DFT results

| crystal | symmetry | case | method | remark | result | measured |
|---|---|---|---|---|---|---|
| CaFeCoAs2 | No. 119 | - | MACE-MPA-0 (machine-learned potential) | doubtful: it relaxed to a cell whose proportions differ from the given one's by over 8% | ΔEf -0.58 eV per atom | - |
| α-GeTe | R3m | (11-20) surface, 4.2 Å film | HSEsol | - | calculated band gap Eg 0.81 eV | bulk GeTe (R3m): optical gap 0.8 eV (crystalline, approximate absorption edge, probably Burstein-shifted above the true gap) |
| galena (PbS) | Fm-3m | (001) surface, 6.0 Å film | r²SCAN | - | surface energy σ 0.14 J/m2 | - |
| CoPtGeSi | Pmn21 | (100) surface, 8.7 Å film | r2SCAN+rVV10 | - | density of states within about 0.2 eV of the Fermi energy 0.519 states/eV per atom | - |
| rocksalt HfN | No. 225 | neutral N self-interstitial, supercell of 32 atoms, under nitrogen-rich conditions | optB86b-vdW | doubtful: it includes the strain energy of another functional's geometry | formation enthalpy 2.34 eV | - |
| wurtzite AlN(11-20) surface | - | 6.2 Å slab | GGA-PBE | doubtful: it includes the strain energy of another functional's geometry | surface energy σ 2.45 J/m2 | - |
| WCrPN | No. 156 | - | PET-OMat-S (machine-learned potential) | - | atomic volume 11.4 Å³/atom | - |
| ScInGa2Al4O12 | Pm | - | GGA-PBEsol | doubtful | harmonic mean of the directional hole effective masses 2.946 m0 | - |